{"formula": "the gas-phase dissociative ionization e⁻ + SnH2(NH2)2 → SnH(NH2)2 + H⁺ + 2 e⁻", "xc": "ωB97M-V//ωB97X-D3(BJ)", "remark": "not checked against measurements", "thermodynamic threshold (T = 0 K) [eV]": 16.50}
{"formula": "unsupported ultrathin film of rutile-phase TiO2 (P42/mnm) consisting of 6 cation planes parallel to (101)", "case": "nothing adsorbed on either face", "xc": "r2SCAN+rVV10", "remark": "not checked against measurements", "mean cation Bader charge QB in cation layer 1 from the surface, averaged over the upper and lower faces [e]": 2.29, "mean cation Bader charge QB in cation layer 2 from the surface, averaged over the upper and lower faces [e]": 2.35, "mean cation Bader charge QB in cation layer 3 from the surface, averaged over the upper and lower faces [e]": 2.36}
{"formula": "aqueous-phase oxidation by peroxyacetic acid of the Si-Si bond in silicon modeled as a SiH2(OH)-SiH2F cluster", "case": "reactants plus 3 explicit H2O, etchant conc. 1 M, multistep oxidative route", "xc": "LC-ωPBE-D3(BJ)/SMD//B3LYP-D4", "remark": "this method missed its lab check; in ωB97M-V/SMD it lies below a neighboring minimum, so is no barrier from that side", "Gibbs free energy of the first transition state (Si-O bond formation and H transfer) relative to the separated reactants at 25 °C [kJ mol⁻¹]": 22.5}
{"formula": "neutral Co atom interacting with a neutral Bi atom in vacuum", "case": "projectile: Co, target: Bi at rest, energy: lab frame, scattering: classical, potential: repulsive part, state: lowest found", "xc": "scalar-relativistic r2SCAN", "remark": "not checked against measurements", "Sn at 128 eV [eV Å²]": 209, "Sn at 385 eV [eV Å²]": 403, "Sn at 1282 eV [eV Å²]": 748, "Sn at 3846 eV [eV Å²]": 1240}
{"formula": "clean Si(001)-2×1, calculated in a cell of four dimers", "case": "neutral C atom on Si's site, lateral cell size 1.18 nm²", "xc": "HSE06-D3(BJ)//r2SCAN+rVV10", "remark": "its k-points omit Γ, so the gap may be too wide", "theoretical gap of the thin slab with its surface states (with C in the third atomic layer (under a dimer row)) [eV]": 0.77, "highest occupied level of the slab (with C in the third atomic layer (under a dimer row), relative to vacuum) [eV]": -5.45, "lowest unoccupied level of the slab (with C in the third atomic layer (under a dimer row), relative to vacuum) [eV]": -4.68, "theoretical gap of the thin slab with its surface states (with C in the fourth atomic layer (between the dimer rows)) [eV]": 0.71, "highest occupied level of the slab (with C in the fourth atomic layer (between the dimer rows), relative to vacuum) [eV]": -5.46, "lowest unoccupied level of the slab (with C in the fourth atomic layer (between the dimer rows), relative to vacuum) [eV]": -4.75}
{"formula": "amorphous In-Ga-Zn oxide (In:Ga:Zn = 10:1:1)", "case": "In atom (bonded to 5 O; 2.59 Å from the defect) at interstitial H (charge -1; as a hydroxyl; nearest metals In at 2.6 Å, In at 2.6 Å, In at 2.6 Å, In at 2.7 Å and In at 3.4 Å)", "xc": "LAK on r2SCAN geometries", "remark": "such values missed their lab check, which had only other elements; a learned potential made the glass; it may ionize in a larger cell; metals trap two of the electrons, and in HSE06 such forms are almost never as stable as charge +1", "¹¹⁵In quadrupole coupling C_Q (eQV_zz/h) [MHz]": 216}
{"formula": "otherwise H-terminated Si(001)-(2×1)", "case": "reaction Si2H6(g) → Si2H5* + H* (dissociative adsorption) at the two atoms of one dimer (bare Si and bare Si), lateral cell area of 2.36 nm²", "xc": "transition-state theory on r2SCAN+rVV10", "remark": "this method missed its lab check on barriers", "log10 of the rate constant in s⁻¹ from the adsorbed state at 800 °C": 11.7, "log10 of the rate constant in s⁻¹ from the adsorbed state at 1000 °C": 11.7}
{"formula": "gas-phase reaction Hf(CH3)2Cp2 + HOSiH2OSiH2OH → Hf(OSiH2OSiH2OH)(CH3)Cp2 + CH4", "case": "second reactant: a molecular model of a pair of neighbouring silanols; surface modeled: silica", "xc": "ωB97X-D3(BJ)", "H-O Mayer bond order (longer reacting bond in the second reactant)": 0.93}
{"formula": "hydroxylated α-Al2O3(0001), with 15.3 bridging OH per nm²", "case": "band of the symmetric C-H stretch of CH3 bonded to Si (3 modes per cell) at the reacting site after the step O-H* + SiMe3Cl → O-SiMe3* + HCl, 1.4 nm² cell", "xc": "HSE06-D3(BJ)", "remark": "the product may have lower forms", "average length of the bonds undergoing the stretching vibration [angstrom]": 1.094}
{"formula": "gas-phase reaction Mn(EtCp)2 + H2O → Mn(EtCp)(OH) + EtCpH", "xc": "PBE0-D3(BJ)", "remark": "not checked against measurements; a ground state's spin is unsure; the products need a change of spin; the barrier from the reactants' complex may be much higher", "single-step enthalpy barrier at 298 K from separated reactants [kJ mol⁻¹]": 144.8, "ΔS‡ (298 K, 1 bar), one step, relative to separated reactants [J/(mol K)]": -139}
{"formula": "gas-phase ion-pair formation e⁻ + MgH(NHMe) → Mg(NHMe)⁺ + H⁻ + e⁻", "xc": "CCSD(T)//ωB97X-D3(BJ)", "remark": "not checked against measurements", "thermodynamic threshold (T = 0 K) [eV]": 9.26}
{"formula": "amorphous HfO2 with 6.7 OH per nm²", "case": "reaction [C4H9O3P]H* + MoO2Cl2 → [C4H9O3P]MoO2Cl* + HCl at a full inhibitor layer of butylphosphonic acid (bound by BuPO3H2 + OH* → PC4H10O3* + H2O; 3.3 per nm²), 1.19 nm² cell, gas at 10 Pa", "xc": "transition-state theory on ωB97M-V//r2SCAN+rVV10", "remark": "not checked against measurements; an unconfirmed saddle; one patch of a glass that a learned potential made; with estimated vibrations", "Arrhenius activation energy referenced to the adsorbed state at 400 °C [eV]": 0.74, "log k (base 10, k in s⁻¹) for the surface reaction from the adsorbed state at 400 °C": 7.7, "log kb (base 10, backward reaction, s⁻¹) at 400 °C": 10.0, "base-10 logarithm of the reactive sticking coefficient, 400 °C": -4.4}
{"formula": "amorphous InGaZnO4 of low density (4.75 g/cm³)", "case": "O atom (bonded to 1 In, 1 Ga and 1 Zn; 3.59 Å from the defect) at an O vacancy holding one H (charge -1; as H on metal; the missing O was bonded to 3 In; nearest metals In at 2.0 Å, In at 2.6 Å, In at 2.9 Å, Zn at 3.1 Å and In at 3.6 Å)", "xc": "r²SCAN", "remark": "such values missed their lab check; a learned potential made the glass; metals trap two of the electrons, and in HSE06 such forms are almost never as stable as charge +1; the sign means little, as η is near 1", "oxygen-17 quadrupolar coupling C_Q [MHz]": 5.59, "electric field gradient asymmetry parameter": 0.95}
{"formula": "homoepitaxial Cu adatom on Cu(100) under 3% biaxial compressive strain", "xc": "r2SCAN+rVV10", "remark": "this method missed its lab check on metal adatoms", "adatom adsorption energy E_ads (gas-phase atom as zero, negative if bound) [eV]": -3.392}
{"formula": "decomposition of adsorbed RuH2(PF3)2 to adsorbed RuH2(PF3) and adsorbed PF3 on the Ru(0001) surface", "xc": "harmonic transition-state theory on rev-vdW-DF2", "remark": "this method missed its lab check on barriers; an earlier saddle may be higher", "log10(k_rev/s⁻¹) at 300 °C, per site at unit coverages": 8.1}
{"formula": "methylated a-SiO2 (SiOCH model) with 2.8 Si-CH3 and 1.4 OH per nm²", "case": "reaction O-H* + MoO2Cl2 → O-MoO2Cl* + HCl at a full inhibitor layer of acetic acid (bound by AcOH + OH* → C2H3O2* + H2O; 0.7 per nm²), slab cell with a surface area of 1.45 nm²", "xc": "rev-vdW-DF2//r2SCAN+rVV10", "remark": "not checked against measurements; one patch of a glass that a learned potential made; the slab may have a lower form", "ΔE‡ relative to the separated reactants [eV]": 0.73, "reaction barrier from the adsorbed state [eV]": 1.16, "reaction energy with the products still adsorbed, referenced to the separated reactants [eV]": 0.16, "overall reaction energy, separated reactants to separated products [eV]": 0.42}